First-principles data

r2SCAN shifted to the HSE06 gap gives Na₂GaF₅ (space group Cmcm) a static index of refraction (electronic only) of 1.33, a high-frequency dielectric constant of 1.78, an index of refraction n for 589 nm light of 1.34, a Δn(λ → ∞) of 0.007, a birefringence Δn at 589 nm of 0.007 and an Abbe value of 97.